Simulation summary

At the r2SCAN level, CuUBa2O6 in I4/mmm shows a largest spin moment on one atom of 0.647 μB. At the r2SCAN+rVV10 level, B4N2PSb in Cm (-1% biaxial strain in the (100) plane) (remark: doubtful) shows an energy relative to the unstrained cell of 2.944 meV/atom. According to HSE06, AlScBr6 in Fm-3m (using the ScGaBr6 cell parameters) has a mean electron mass of 0.48 m_e. At the rMS-RPBEl level, C2H12Ga2N2 in P21/c shows a mean electron mass of 1.08 m_e. According to r2SCAN, Co5Ga4Al in P4/mmm (+1.5% uniaxial strain along [110], other dimensions held) (remark: doubtful: the average over energy may be far from the value at the Fermi level itself, and can even change the other way) has a density of states within about 0.2 eV of the Fermi level of 0.569 states/eV per atom. According to optPBE-vdW, Hf4CN2 in P1 (P1-type order, 75% pairs of dissimilar atoms) has a density of states within about 0.4 eV of the Fermi level of 0.297 states/eV per atom. According to mBJ, ordered AlP0.625As0.375 in Pm has a calculated band gap of 2.12 eV. According to r2SCAN, AlIn2Sb3 in Imm2 (+2% uniaxial strain along [100]) has a lattice constant a of 6.097 Å, a lattice constant b of 35.49 Å, a lattice constant c of 6.059 Å, a density of 6.301 g/cm³, a mean distance to the nearest neighbour of 2.920 Å and a shortest distance from Al to its first shell of neighbours of 2.806 Å. According to MACE-MPA-0 (machine-learned potential), Ge2Si2C in Imm2 (at 12 GPa) (remark: doubtful: it relaxed to a cell whose proportions differ from the given one's by over 8%) has a volume of 15.4 Å³/atom. According to r2SCAN0, GaAgSe2 in P42/m (using the AgAlSe2 cell parameters) has a calculated smallest direct gap of 4.372 eV. Experimentally, unstrained GaAgSe2 (I-42d) has a band gap of 1.8 eV. At the r2SCAN level, MoV2CrN4 in P-3m1 (under biaxial strain of +2% in the (0001) plane) shows a lattice constant a of 2.810 Å, a lattice constant c of 10.60 Å, a density of 7.002 g/cm³, a mean distance to the nearest neighbour of 2.081 Å, a shortest distance from V to its first shell of neighbours of 2.068 Å and a longest distance from V to its first shell of neighbours of 2.070 Å. According to r2SCAN+D3(BJ), W2TiS2Se4 in P3m1 has a density of 7.138 g/cm³, a mean distance to the nearest neighbour of 2.497 Å, a lattice constant a of 3.309 Å, a lattice constant c of 19.52 Å and a mean distance from the W site to its 6 nearest neighbours of 2.531 Å. According to WC, Al2In in P-3m1 (under biaxial strain of -1% in the (0001) plane) (remark: without LO-TO splitting) has a top optical phonon of 256 cm-1. At the PET-OMat-S+D3(BJ) (machine-learned potential) level, InGa3Al3Sb7 in R3m (remark: without LO-TO splitting) shows a top optical phonon of 328 cm-1. At the PET-OMat-S (machine-learned potential) level, Ag2ErLaSi2 in P-3m1 shows a shear modulus (Hill average) of 44.21 GPa, a Young's modulus (Hill average) of 112.0 GPa, an elastic constant C11 of 162.2 GPa, an elastic constant C12 of 59.93 GPa, an elastic constant C13 of 51.92 GPa and an elastic constant C33 of 94.66 GPa. At the PET-OMat-S (machine-learned potential) level, Al12Nb2Ta in Cm shows a bulk modulus of 99 GPa.